formula  symmetry  case  functional  remark  greatest distance moved by any host atom [Å]
SrPb2SnTe4  P4/mmm  neutral H interstitial, 32-atom cell  r²SCAN  -  0.350
Sc3InGaN5  R3m  neutral O interstitial, 40-atom cell  r²SCAN  -  0.458
Sr2Sc2O5 (strontium scandium oxide)  C2/m  neutral native oxygen interstitial (O_i), 36-atom supercell  HSE06  -  0.311
TaCs2OCl5  I4mm  neutral argon interstitial (Ar_i), 36-atom supercell  r²SCAN  -  0.927
Ba2CaTaO6 (barium calcium tantalum oxide)  C2/m  neutral native barium interstitial (Ba_i), 30-atom supercell  r²SCAN  -  0.665
intermetallic ZrRh2Cu  P4/mmm  neutral carbon interstitial (C_i), 32-atom supercell  r²SCAN  -  0.130
ZnGa2SnN4 (zinc gallium tin nitride)  I-4  neutral oxygen interstitial (O_i), 40-atom supercell  r²SCAN  -  0.562
intermetallic La3Pt4Zn4  C2/m  neutral native lanthanum interstitial (La_i), 33-atom supercell  r²SCAN  -  2.838
Ca6PtO8 (calcium platinum oxide)  Fm-3m  neutral native oxygen interstitial (O_i), 30-atom supercell  PBEsol  -  0.444
Hf3Co2NiSi3  P3m1  neutral Si interstitial, 36-atom cell  r²SCAN  -  3.199
Ti4GeC2P  P-6m2  neutral C interstitial, 32-atom cell  r²SCAN  -  0.095
Zr3AlC (zirconium aluminum carbide)  Cmcm  neutral native carbon interstitial (C_i), 30-atom supercell  r²SCAN  -  0.148
CaC6 (calcium carbide)  P63/mmc  neutral native calcium interstitial (Ca_i), 42-atom supercell  r²SCAN  doubtful: the cell, or its vacuum, may be too small for this result  1.922
intermetallic SrPd6In6  C2/m  neutral native palladium interstitial (Pd_i), 26-atom supercell  r²SCAN  -  0.725
Ag3Te (silver telluride)  C2/m  neutral native tellurium interstitial (Te_i), 32-atom supercell  PBEsol  -  1.438
LaRhAl4Si2 (lanthanum rhodium aluminum silicide)  P4/mmm  neutral carbon interstitial (C_i), 32-atom supercell  r²SCAN  -  0.270
ZrIBr2  Cmcm  neutral helium interstitial (He_i), 32-atom supercell  r2SCAN+D3(BJ)  -  0.121
TiTe (titanium telluride)  I41md  neutral carbon interstitial (C_i), 36-atom supercell  r²SCAN  -  0.173
Rb2KCoH6 (rubidium potassium cobalt hydride)  Fm-3m  neutral native hydrogen interstitial (H_i), 40-atom supercell  r²SCAN  -  0.463
Ga6N3P2As  Pm  neutral lithium interstitial (Li_i), 24-atom supercell  r²SCAN  -  0.185
MgY4Te5 (magnesium yttrium telluride)  I4/m  neutral native yttrium interstitial (Y_i), 30-atom supercell  r²SCAN  -  2.572
TiTa3O6 (titanium tantalum oxide)  R-3  neutral hydrogen interstitial (H_i), 40-atom supercell  r²SCAN  -  0.023
LiBa5Nb4O15 (lithium barium niobium oxide)  R-3m  neutral native niobium interstitial (Nb_i), 25-atom supercell  r²SCAN  -  1.962
intermetallic AgSnBi  F-43m  neutral native tin interstitial (Sn_i), 24-atom supercell  r²SCAN  -  0.147